DFT results

Q: What does HSE06 hybrid DFT give for Hg incorporated on the Ga sublattice in gallium nitride (GaN) (charge 0, spin 1/2, about Cs symmetry, nucleus: Ga with 4 N at 1.92 to 1.95 Å, 4.79 Å from the atom with the most spin, mean of 2 alike)?
A: The quadrupole coupling eQVzz/h of ⁶⁹Ga is -8.08 MHz, the field-gradient asymmetry η is 0.13, the net spin on the atom (in its Voronoi cell) is 0.001 electrons and the net d spin on the atom (in its PAW sphere) is 0.001 electrons.